DFT results

compound	symmetry	system	functional	γ_surf [J m-2]
SrCa2Zn2(100) slab	Cmmm	8.8 Å slab	PBEsol	0.68